Calculated properties

Task: estimate the r2SCAN with independent particles and HSE06's gap, at 589 nm result for Mg2ZnS3 (space group Cc).
Answer: birefringence at 589 nm (if below the direct band gap) 0.006 and real part of the refractive index at 589 nm (provided the direct gap exceeds the photon energy) 2.13

Q: What does r2SCAN with independent particles and HSE06's gap, at 589 nm give for 3R-MoS2 (space group R3m)?
A: The birefringence at 589 nm (if below the direct band gap) is 2.007 and the real part of the refractive index at 589 nm (provided the direct gap exceeds the photon energy) is 4.58.

Task: estimate the r2SCAN with independent particles and G0W0's gap, at 589 nm result for MgGa2SiN4 (space group Pmn21).
Answer: birefringence at 589 nm (if below the direct band gap) 0.016 and real part of the refractive index at 589 nm (provided the direct gap exceeds the photon energy) 2.09

Q: What does r2SCAN with independent particles and HSE06's gap, at 589 nm give for MgHgO2 (space group R-3m)?
A: The birefringence at 589 nm (if below the direct band gap) is 0.388 and the real part of the refractive index at 589 nm (provided the direct gap exceeds the photon energy) is 2.26.